Q: What does DFT (r2SCAN) give for the 10 O atoms (those within 4 Å of the defect) at an O vacancy holding one H (charge +1; as H on metal; the missing O was bonded to 2 In and 1 Ga; nearest metals Ga at 1.7 Å, In at 2.2 Å, In at 2.3 Å, Ga at 3.0 Å and Zn at 3.1 Å) in reduced-density amorphous InGaZnO4 (ρ = 4.75 g cm⁻³) (remark: not checked against measurements; a learned potential made the glass; without the cell's charged background, about 0.2 eV higher per unit of positive charge)?
A: The mean initial-state O 1s core-level shift (CLS) in binding energy vs. the same atoms without the defect is 0.03 eV.

Task: estimate the DFT (r2SCAN) result for the 12 O atoms (those within 4 Å of the defect) at an O vacancy (charge +2; the missing O was bonded to 3 Ga; nearest metals Ga at 1.6 Å, Ga at 2.2 Å, Ga at 2.6 Å, Ga at 3.3 Å and Ga at 3.4 Å) in amorphous Ga-Zn oxide (Ga:Zn = 5:1) (remark: not checked against measurements; a learned potential made the glass; includes a lasting rearrangement of the glass; without the cell's charged background, about 0.2 eV higher per unit of positive charge).
Answer: mean initial-state O 1s core-level shift (CLS) in binding energy vs. the same atoms without the defect -0.03 eV